## NbRuSb (space group F-43m), (331) surface
r²SCAN+rVV10 results
remark: may be polar
surface energy σ: 2.38 J/m^2

## CaPtSi (space group P213), (110) surface
r2SCAN results
surface energy σ: 1.22 J/m^2

## ScPt2Si (space group Cmcm), (130) surface
r2SCAN results
surface energy σ: 1.59 J/m^2